Compound; Symmetry; System; Method; Remark; Formation energy per atom [eV/atom]
Be3Cd4S6Se; R3m, No. 160; -; DFT (r2SCAN); -; -0.80
FeTaTi2; P4/mmm, No. 123; -; DFT (r2SCAN); -; -0.07
WMoCo3Al3; Pmm2; -; SevenNet-0 (machine-learned potential); -; -0.24
AgScSe2; C2/m, No. 12; -; SevenNet-l3i5+D3(BJ) (machine-learned potential); -; -1.07
Ag2F8P; C2/m, No. 12; -; HSE06+D3(BJ); doubtful: it includes the strain energy of another functional's geometry; -1.93
La3O14Ta2Y3; C2, No. 5; -; DFT (LDA); doubtful: it includes the strain energy of another functional's geometry; -3.73
AuMgSb; P63/mmc, No. 194; -; DFT-PBEsol; -; -0.16
CoCr2Ge; F-43m, No. 216; -; DFT (LDA); doubtful; -0.02
AlBiO3; P-3m1, No. 164; -; rSCAN; doubtful: it includes the strain energy of another functional's geometry; -1.82
AlAuHfPd; F-43m, No. 216; -; hybrid DFT (HSE06); -; -0.75
AlGeP; P3m1, No. 156; -; OFR2; doubtful: it includes the strain energy of another functional's geometry; -0.39
Cu2Ga2HfZr; P-6m2, No. 187; P-6m2 order with 25% unlike pairs; rev-vdW-DF2; doubtful: it includes the strain energy of another functional's geometry; -0.43
Fe15Mn; Pm-3m, No. 221; -; LAK; doubtful: it includes the strain energy of another functional's geometry; 0.05
MgGeH6; R-3; -; SevenNet-l3i5 (machine-learned potential); -; 0.16
Ba2HfSe4; I4/mmm; -; OFR2; doubtful: it includes the strain energy of another functional's geometry; -1.89
PtFePdNi; P2/m; -; TM; doubtful: it includes the strain energy of another functional's geometry; -0.06
Co4IrRu; C2/m, No. 12; -; DFT (LDA); doubtful: it includes the strain energy of another functional's geometry; 0.54
Hg2SSe5Zn4; Cm, No. 8; -; DFT (r2SCAN); -; -0.63
B2HfNb; Amm2, No. 38; -; MACE-MPA-0 (machine-learned potential); -; -0.78
TaHf2S3Se3; Cm; -; mBEEF; doubtful: it includes the strain energy of another functional's geometry; -1.28
HfZr3Co4Pt4In4; P-43m; -; MACE-MPA-0 (machine-learned potential); -; -0.52
Cd2SeSn2Te3; C2/m, No. 12; -; PET-MAD-S 1.6 (machine-learned potential); -; -0.39
Ba2La2O5; P4/mmm, No. 123; -; MS2; doubtful: it includes the strain energy of another functional's geometry; -2.89
AgBiSn; P-43m, No. 215; -; OFR2; doubtful: it includes the strain energy of another functional's geometry; 0.11
Cr9W4; R-3m, No. 166; -; rVV10; doubtful: it includes the strain energy of another functional's geometry; 0.08
MnGa2PO8; Cmmm; -; DFT (r2SCAN); -; -1.87
BeCd3TeS3; Amm2; -; PET-OMAD-S+D3(BJ) (machine-learned potential); -; -0.61
AlN2Sc; C2/m, No. 12; -; PET-OMAD-S (machine-learned potential); -; -1.63
Pb4As2O; I4mm; -; DFT (LDA); -; -0.26
CuNbPd6; Cmmm, No. 65; Cmmm order; DFT-PBEsol; -; -0.28
Ag2Cl6Hf; R-3, No. 148; -; PET-MAD-S 1.6+D3(BJ) (machine-learned potential); -; -1.49
In2Pd; Fm-3m, No. 225; -; OFR2; -; -0.46